We ran DFT-r2SCAN on Na3AgF7 (sodium silver fluoride) in No. 8 and found that its volume is 14 Å³ per atom.

When Tl3YU2Se6 (thallium yttrium uranium selenide) in No. 12 is calculated with r2SCAN+rVV10, the volume is 30 Å³ per atom.

When intermetallic NiPdAu2Bi6 in No. 14 is calculated with r2SCAN+rVV10, the volume is 25 Å³ per atom.

When Cl2Co2O3Se in No. 11 is calculated with r2SCAN+U+rVV10, the volume is 16 Å³ per atom.

We ran DFT-r2SCAN on intermetallic BaAu3Ga in No. 107 and found that its volume is 24 Å³ per atom.

We ran DFT-r2SCAN on Ca2O6SrTe in No. 148 and found that its volume is 14 Å³ per atom.

When Ca4CeN4 (calcium cerium nitride) in No. 12 is calculated with DFT-r2SCAN, the volume is 18 Å³ per atom.

When ordered Mg0.5Cd0.5Se in No. 31 is calculated with r2SCAN+rVV10, the volume is 25 Å³ per atom.